First-principles data

formula	space group	functional	²⁵Mg NMR shift [ppm]
MgGa2GeN4	#82	GIPAW in r2SCAN-L, on the structure from r2SCAN	76.7
orthorhombic MgGeN2	-	GIPAW in r2SCAN-L, on the structure from r2SCAN	62.4